Simulation summary

Q: What does SevenNet-0 (machine-learned potential) give for a neutral missing N atom in delta-WN (space group P6̄m2, No. 187) (W-rich environment, 36 atoms per supercell)?
A: The formation energy is 0.6 eV.

Task: estimate the r2SCAN result for a neutral missing O atom (next to 1 Hf and 1 Zr) in Hf₃ZrO₈ (space group I4̄2m, No. 121) (24-atom cell, chemical potentials of the pure elements).
Answer: formation energy 6.4 eV

Q: What does PBE give for a neutral missing Li atom in KLiHfN₂ (space group Pmm2, No. 25) (30-atom cell, chemical potentials of the pure elements)?
A: The formation energy is 2.7 eV.

Task: estimate the PET-OMAD-S+D3(BJ) (machine-learned potential) result for a neutral missing Se atom (3-fold site) in ZrSe₂ (space group Pca2₁, No. 29) (Se-rich environment, 24 atoms per supercell).
Answer: formation energy 3.0 eV

Q: What does r2SCAN give for the neutral C interstitial in alpha-Ti (space group P6₃/mmc, No. 194) (36-atom cell, chemical potentials of the pure elements) (remark: doubtful: it includes the strain energy of another functional's geometry)?
A: The formation energy is -2.0 eV.

Q: What does PBEsol give for a neutral missing Re atom in MoReS₂Te₂ (space group Imm2, No. 44) (24-atom cell, chemical potentials of the pure elements)?
A: The formation energy is 2.4 eV.

Task: estimate the PBE result for neutral antisite Te on the Zn sublattice in Zn₂Cd₃S₄Te (space group I4̄m2, No. 119) (30-atom cell, chemical potentials of the pure elements) (remark: doubtful: it includes the strain energy of another functional's geometry).
Answer: formation energy 3.4 eV

Q: What does r2SCAN+rVV10 give for a neutral missing Hf atom in HfZrO₄ (space group P2₁/m, No. 11) (24-atom cell, chemical potentials of the pure elements) (remark: doubtful: it includes the strain energy of another functional's geometry)?
A: The formation energy is 17.3 eV.

Q: What does r2SCAN give for the neutral He interstitial in Ge₅C (space group P3m1, No. 156) (Ge-rich environment, 24 atoms per supercell)?
A: The formation energy is 0.9 eV.

Q: What does PBE give for a neutral missing Sn atom (next to 2 Si and 2 Sn) in SiSn (space group Ama2, No. 40) (Sn-rich environment, 48 atoms per supercell) (remark: doubtful: it includes the strain energy of another functional's geometry)?
A: The formation energy is 0.3 eV.

Q: What does SevenNet-0 (machine-learned potential) give for a neutral missing Mg atom in MgBeZn₂S₄ (space group R3m, No. 160) (32-atom cell, chemical potentials of the pure elements)?
A: The formation energy is 4.8 eV.

Q: What does r2SCAN+rVV10 give for a neutral W vacancy in MoWSSe3 (space group P3m1) (24-atom cell, from the pure elements) (remark: doubtful: it includes the strain energy of another functional's geometry)?
A: The formation energy is 5.0 eV.

Task: estimate the SevenNet-l3i5 (machine-learned potential) result for a neutral missing O atom (site 2 of 6) in Hf₂ZrTaO₈ (space group Amm2, No. 38) (24-atom cell, chemical potentials of the pure elements).
Answer: formation energy 4.2 eV

Task: estimate the PBEsol result for neutral antisite Si on the Zr sublattice (site 3 of 3) in ZrSiC₂ (space group P3m1, No. 156) (36-atom cell, chemical potentials of the pure elements).
Answer: formation energy 0.0 eV

Task: estimate the PBE result for a neutral Ta vacancy in ScTaO4 (space group C2/c) (24-atom cell, from the pure elements).
Answer: formation energy 16.5 eV

Task: estimate the PET-OMat-S (machine-learned potential) result for a neutral Si vacancy (5-fold site) in BaMg2Zn2Si3 (space group P-4m2) (32-atom cell, from the pure elements).
Answer: formation energy 1.0 eV

Task: estimate the LDA result for a neutral Se-on-Pd antisite (next to 6 Te) in Pd2Te2SeS (space group P3m1) (36-atom cell, from the pure elements) (remark: doubtful: it includes the strain energy of another functional's geometry).
Answer: formation energy 1.2 eV

Task: estimate the PET-OMat-S (machine-learned potential) result for a neutral missing Co atom in Na₂MnCoAs₂ (space group P4̄m2, No. 115) (24-atom cell, chemical potentials of the pure elements).
Answer: formation energy 0.8 eV

Task: estimate the PBEsol result for a neutral Ge vacancy (site 5 of 5) in Ge5SiN8 (space group Pm) (28-atom cell, from the pure elements).
Answer: formation energy 9.4 eV

Task: estimate the PBEsol result for a neutral missing Al atom in InAl₂P₃ (space group Imm2, No. 44) (30-atom cell, chemical potentials of the pure elements).
Answer: formation energy 5.1 eV

Task: estimate the PW91 result for a neutral Cd vacancy in zinc-blende CdTe (space group F-43m) (32-atom cell, Cd-rich) (remark: doubtful: it includes the strain energy of another functional's geometry).
Answer: formation energy 1.9 eV

Task: estimate the MACE-MPA-0 (machine-learned potential) result for the neutral O interstitial in Hf₂Zr₂C₃N (space group R3̄m, No. 166) (32-atom cell, chemical potentials of the pure elements).
Answer: formation energy 0.2 eV

Q: What does r2SCAN give for a neutral Ru-on-Y antisite in YRu3B2 (space group P6/mmm) (36-atom cell, from the pure elements) (remark: doubtful: it includes the strain energy of another functional's geometry)?
A: The formation energy is 2.5 eV.

Task: estimate the PBE+D3(BJ) result for a neutral missing P atom in In₄PAs₂Sb (space group R3m, No. 160) (32-atom cell, chemical potentials of the pure elements) (remark: doubtful: it includes the strain energy of another functional's geometry).
Answer: formation energy 1.7 eV